{"formula": "amorphous SiO2 with 4.1 OH per nm²", "case": "reaction O-H* + Hf(NMe2)4 → O-Hf(NMe2)3* + HNMe2 (Hf(NMe2)4 = tetrakis(dimethylamido)hafnium) at a full inhibitor layer of methanesulfonic acid (bound by MeSO3H + OH* → CH3SO3* + H2O; 3.4 per nm²), 1.45 nm² cell, gas at 10 Pa", "xc": "transition-state theory on HSE06-D3(BJ)//r²SCAN+rVV10", "remark": "not checked against measurements; from a constrained structure, not a true saddle; one patch of a glass that a learned potential made; the slab has a lower form; with estimated vibrations", "common logarithm of the net per-site reaction rate in s⁻¹ at 150 °C, competition from other reactions ignored": -17.6, "common logarithm of the net per-site reaction rate in s⁻¹ at 250 °C, competition from other reactions ignored": -15.2, "common logarithm of the net per-site reaction rate in s⁻¹ at 350 °C, competition from other reactions ignored": -13.6}